We ran HSE06 on r2SCAN geometries on F-43m GaP with [Ge_Ga] = 1.5×10²¹ cm⁻³ (6.25% of Ga sites) (non-SOC calculation, ordered array of neutral impurities, host at its undoped r2SCAN lattice constants) (remark: not checked against measurements; unreliable, as the coarse k-mesh may polarize the carriers falsely; its carriers are neither clearly free nor bound) and found that its valence band edge spin splitting (minority minus majority) is 0.017 eV.